Computed values

| Compound | Symmetry | Theory | Average nearest-neighbor distance around Hf (CN = 4) [Å] |
|---|---|---|---|
| orthorhombic Hf2PZnZr | Cmc21 | DFT-PBEsol | 2.626 |
| orthorhombic Cd2Cu4HfS8Sn | Amm2 | hybrid DFT (HSE06) | 2.396 |